With BEEF-vdW on rev-vdW-DF2 geometries, we obtain for an ordered monolayer of the carboxylic acid C19H38O2 (R-COOH → RCOO* + ½ H2, R = octadecyl) on Al(111) (clean surface) (coverage 4.84 molecules nm⁻², 1 per surface cell) (remark: not checked against measurements; a thicker slab binds a little more weakly) an energy change per molecule on reaction of the gas with the uncoated surface (negative if energy is released) of -2.61 eV.
With BEEF-vdW on rev-vdW-DF2 geometries, we obtain for an ordered monolayer of the phosphonic acid C6H7O3P (R-PO(OH)2 → RPO3* + H2, R = phenyl) on Ni(111) (clean surface) (coverage 4.81 molecules nm⁻², 2 per surface cell) (remark: not checked against measurements) an energy change per molecule on reaction of the gas with the uncoated surface (negative if energy is released) of -0.49 eV and a work function of the unfunctionalized surface of 5.28 eV.
Calculations on an ordered monolayer of the sulfonic acid C18H38O3S (R-SO3H → RSO3* + ½ H2, R = octadecyl) on W(110) (clean surface) (coverage 4.04 molecules nm⁻², 2 per surface cell) with r2SCAN+rVV10 on rev-vdW-DF2 geometries (remark: not checked against measurements) yield an energy change per molecule on reaction of the gas with the uncoated surface (negative if energy is released) of -4.10 eV and a work function of the unfunctionalized surface of 5.02 eV.
Calculations on an ordered monolayer of the carboxylic acid C7HF5O2 (R-COOH → RCOO* + ½ H2, R = pentafluorophenyl) on bare Cu(100) (3.16 molecules per nm², 2 per cell) with r2SCAN+rVV10 on rev-vdW-DF2 geometries (remark: not checked against measurements) yield an energy change per molecule on reaction of the gas with the uncoated surface (negative if energy is released) of -1.74 eV and a work function of the unfunctionalized surface of 4.65 eV.